First-principles data

With r²SCAN+rVV10, we obtain for the reaction Si2H6(g) → SiH3* + SiH3* (dissociative adsorption; the two halves go to facing atoms of two dimer rows) at whichever two nearby dimer atoms give the lowest path (bare Si and bare Si) on clean Si(001)-(2×1) surface, εxx = εyy = +3.0% (lateral cell area of 2.51 nm²) (remark: a bare dimer is flat rather than buckled in some state; on this stretched face a flat dimer may be lower) a ΔE_ZPE of the intrinsic activation barrier (adsorbed state → TS) of -0.02 eV, a zero-point vibrational contribution to the energy of the activated complex, relative to the separated reactants of 0.00 eV, a zero-point energy correction to the adsorption energy before reaction of 0.02 eV and a zero-point energy correction to the reaction energy from the separated reactants to the product of 0.05 eV.